{"formula": "zircon-type ytterbium orthovanadate", "case": "(110) slab, terminated by half a plane of O over half a plane of YbV, half a plane of O and 2 O", "xc": "r2SCAN meta-GGA", "shift of the outer O atoms toward the vacuum, relative to the slab midplane [angstrom]": 0.05}
{"formula": "Zr2InN", "sg": "P63/mmc", "case": "(10-11) surface, ending in half a plane of N over In", "xc": "r2SCAN meta-GGA", "shift of the outer N atoms toward the vacuum, relative to the slab midplane [angstrom]": -0.30}
{"formula": "orthorhombic V3CP", "sg": "Cmcm", "case": "(130) slab, terminated by P over V", "xc": "r2SCAN meta-GGA", "shift of the outer P atoms toward the vacuum, relative to the slab midplane [angstrom]": 0.04}
{"formula": "orthorhombic La2InSi2", "sg": "Pbam", "case": "(010) slab, terminated by La over Si", "xc": "r2SCAN meta-GGA", "shift of the outer La atoms toward the vacuum, relative to the slab midplane [angstrom]": -0.09}
{"formula": "orthorhombic BaZn2As2", "case": "(001) slab, terminated by Ba over As", "xc": "r2SCAN meta-GGA", "shift of the outer Ba atoms toward the vacuum, relative to the slab midplane [angstrom]": -0.22}
{"formula": "In4GeS4", "sg": "Pa-3", "case": "(100) surface, ending in In over In and 2 S", "xc": "r2SCAN meta-GGA", "shift of the outer In atoms toward the vacuum, relative to the slab midplane [angstrom]": -1.01}
{"formula": "trigonal tungsten sulfoselenide (WSeS)", "sg": "P-3m1", "case": "(0001) slab, terminated by Se over W, Se and S", "xc": "r2SCAN+rVV10", "shift of the outer Se atoms toward the vacuum, relative to the slab midplane [angstrom]": 0.01}
{"formula": "Cs2S2O6", "sg": "P63mc", "case": "(10-10) surface, ending in Cs (out of CsS2) over O, 2 O, 2 S (out of CsS2) and 2 O", "xc": "r2SCAN meta-GGA", "shift of the outer Cs atoms toward the vacuum, relative to the slab midplane [angstrom]": -0.07}
{"formula": "Pr11Ni4In9", "sg": "Cmmm", "case": "(110) surface, ending in half a plane of Pr over PrIn", "xc": "r2SCAN meta-GGA", "shift of the outer Pr atoms toward the vacuum, relative to the slab midplane [angstrom]": -0.10}
{"formula": "monoclinic sodium orthoantimonate (Na3SbO4)", "sg": "P2/c", "case": "(010) slab, terminated by Na over Na and 2 O", "xc": "r2SCAN meta-GGA", "shift of the outer Na atoms toward the vacuum, relative to the slab midplane [angstrom]": -0.33}
{"formula": "orthorhombic Ba3Sc(CO3)F7", "sg": "Cmcm", "case": "(010) slab, terminated by half a plane of F over C", "xc": "r2SCAN meta-GGA", "shift of the outer F atoms toward the vacuum, relative to the slab midplane [angstrom]": -0.41}
{"formula": "Ba3CaSb2O9", "sg": "C2/c", "case": "(100) surface, ending in half a plane of O over half a plane of O and O", "xc": "r2SCAN meta-GGA", "shift of the outer O atoms toward the vacuum, relative to the slab midplane [angstrom]": -0.37}
{"formula": "hexagonal Ba(BF4)3", "sg": "P6_3/m", "case": "(11-20) slab, terminated by F over 2 F, half a plane of B, F, 2 F, BF2 and BF", "xc": "r2SCAN meta-GGA", "remark": "The work function lies outside the usual range, so it may be wrong", "shift of the outer F atoms toward the vacuum, relative to the slab midplane [angstrom]": -1.20}
{"formula": "tetragonal Th2Ga", "sg": "I4/mcm", "case": "(101) slab, terminated by Th over Ga", "xc": "r2SCAN meta-GGA", "shift of the outer Th atoms toward the vacuum, relative to the slab midplane [angstrom]": -0.17}
{"formula": "Pt5SnP", "sg": "P4/mmm", "case": "(100) surface, ending in half a plane of Pt2Sn over Pt3P", "xc": "r2SCAN meta-GGA", "shift of the outer Pt atoms toward the vacuum, relative to the slab midplane [angstrom]": -0.26, "shift of the outer Sn atoms toward the vacuum, relative to the slab midplane [angstrom]": -0.20}
{"formula": "NiCoCr4S8", "sg": "F-43m", "case": "(110) surface, ending in half a plane of S over half a plane of Cr, half a plane of S and NiCoCr2S4", "xc": "r2SCAN meta-GGA", "shift of the outer S atoms toward the vacuum, relative to the slab midplane [angstrom]": -0.06}